First-principles data

Sn substituting for Nb in Mg2ScNbO6 in R3 (1 in 4) was studied in DFT (r2SCAN), where its substitution energy equals 6.45 eV.